## NiMnZr$_4$ in #97
r2SCAN meta-GGA results
bare plasma frequency ω$_{pl}$: 2.11 eV
rms electron group velocity at E$_F$: 1.62 ×10⁵ m/s
resistivity–mean free path product (ρλ): 19.6 ×10⁻¹⁶ Ω m²
minimum unscreened plasma frequency: 1.93 eV
largest intraband plasma frequency: 2.19 eV
resistivity × MFP along the best axis: 18.3 ×10⁻¹⁶ Ω m²

## Ti$_2$Si in #194
r2SCAN meta-GGA results
bare plasma frequency ω$_{pl}$: 0.79 eV
rms electron group velocity at E$_F$: 2.20 ×10⁵ m/s
resistivity–mean free path product (ρλ): 187 ×10⁻¹⁶ Ω m²
minimum unscreened plasma frequency: 0.69 eV
largest intraband plasma frequency: 0.95 eV
resistivity × MFP along the best axis: 138 ×10⁻¹⁶ Ω m²

## C36 Cr$_2$Ti
r2SCAN meta-GGA results
bare plasma frequency ω$_{pl}$: 3.32 eV
rms electron group velocity at E$_F$: 3.25 ×10⁵ m/s
resistivity–mean free path product (ρλ): 16.4 ×10⁻¹⁶ Ω m²
minimum unscreened plasma frequency: 2.86 eV
largest intraband plasma frequency: 3.53 eV
resistivity × MFP along the best axis: 15.6 ×10⁻¹⁶ Ω m²

## BiPtBaSb in #63
r2SCAN+rVV10 results
bare plasma frequency ω$_{pl}$: 3.70 eV
rms electron group velocity at E$_F$: 6.90 ×10⁵ m/s
resistivity–mean free path product (ρλ): 25.8 ×10⁻¹⁶ Ω m²
minimum unscreened plasma frequency: 2.23 eV
largest intraband plasma frequency: 4.35 eV
resistivity × MFP along the best axis: 18.8 ×10⁻¹⁶ Ω m²